DFT (PBEsol) run on orthorhombic LaY2Ga (Pmm2) finished: formation energy from the elements = -0.23 eV/atom
HISS run on rhombohedral KYSTe (R3m) finished: cell volume per atom = 30.3 Å^3/atom
HSE12s+SOC run on La4Pb3SiO4 (I4mm) finished: calculated band gap E_g = 0.00 eV
B3LYP run on trigonal Pb4HgZnTe6 (P3m1) finished: calculated band gap E_g = 1.15 eV
PBEsol+SOC run on rhombohedral InB3As4 (R3m), pressure: 10 GPa finished: average DOS within approximately ±0.2 eV of the Fermi level = 0.202 states/eV per atom
DFT (r2SCAN) run on CuZn2AlS4 (I-42m) finished: ε(0) = 8.3
TASK run on monoclinic Li2SiSe3 (Cc), in the unit cell of Li2SiS3 finished: calculated band gap E_g = 3.56 eV
HSE12 run on ScZr2Al (P4/mmm) finished: calculated band gap E_g = 0.00 eV
DFT (PBEsol) run on triclinic BeInAlSeS3 (P1) (remark: doubtful) finished: reciprocal of the direction-averaged inverse hole effective mass = 0.571 m0
hybrid DFT (HSE06) run on monoclinic V2Ga3 (C2/m), in the unit cell of V2Al3 finished: softest optical mode frequency at q = 0 (negative if unstable) = 121.3 cm⁻¹
r2SCAN+SOC run on tetragonal Fe3Cu (I4/mmm) finished: average DOS within approximately ±0.2 eV of the Fermi level = 0.608 states/eV per atom, highest spin moment of any atom = 2.864 μB, maximum magnitude of the site-projected orbital moment = 0.046 μB
HSE12s run on Al5C3N (P63mc), -3% biaxial strain in the (10-10) plane finished: calculated minimum vertical band gap = 2.154 eV
DFT (r2SCAN) run on monoclinic Zn2Sn3O8 (C2/m) finished: ⟨ε_∞⟩ = 3.938, directionally averaged long-wavelength refractive index = 1.984
vdW-DF3-opt1 run on tetragonal In2BiP (P-4m2) (remark: doubtful: it includes the strain energy of another functional's geometry) finished: mixing energy relative to InP and InBi in the F-43m structure = 75.60 meV/atom
DFT (PBEsol) run on orthorhombic PdS2F (C222_1) finished: incompressibility = 85 GPa
DFT (PBEsol) run on rhombohedral InAl3PSb3 (R3m) finished: elastic constant C33 = 107.7 GPa, elastic constant C44 = 25.56 GPa, ν_VRH = 0.277, Vickers hardness (empirical model) = 4.424 GPa, longitudinal acoustic velocity (polycrystalline average) = 4.668 km/s, isotropic aggregate V_S = 2.591 km/s